DFT results

Ta2As (space group P63/mmc)
functional: r²SCAN+rVV10
V/N: 17.5 Å^3/atom

UAsS (space group P4/nmm)
functional: the free ion's multiplets
effective magnetic moment of the free f ion at room temperature: 3.8 μB

orthorhombic CoTl3Cl5 (space group P2221)
functional: r²SCAN+U+rVV10
enthalpy of formation: -1.10 eV per atom

Sr2PoBr2 (space group P-3m1)
functional: r²SCAN+rVV10
enthalpy of formation: -2.13 eV per atom

monoclinic Li4SiO4 (space group C2)
functional: DFT-r2SCAN
enthalpy of formation: -2.50 eV per atom
measured: Li4SiO4 (P21/m): formation enthalpy = -2.6621 eV/atom (298 K, crystalline, from the elements)

tetragonal ReNaO4 (space group I41/amd)
functional: DFT-r2SCAN
magnetization M: 0.00 μB/atom

orthorhombic Os2LaB2 (space group Fddd)
functional: DFT-r2SCAN
magnetization M: 0.00 μB/atom

trigonal Au3FeCl6 (space group P-31m)
functional: r²SCAN+U+rVV10
magnetization M: 0.00 μB/atom

tetragonal AlPd8 (space group I4/mmm)
functional: DFT-PBE
enthalpy of formation: -0.30 eV per atom

triclinic KAs3O4Cl2 (space group P1)
functional: r²SCANh
computed direct band gap: 5.01 eV
density: 2.86 g cm⁻³
energy relative to competing phases: 39 meV atom⁻¹

tetragonal BeSiSe3 (space group I-42d)
functional: DFT-HSE06
computed electronic band gap: 2.93 eV

monoclinic TcMnCa2O6 (space group P21/m)
functional: r²SCAN+U
density: 4.94 g cm⁻³
N(EF): 0.173 per eV per atom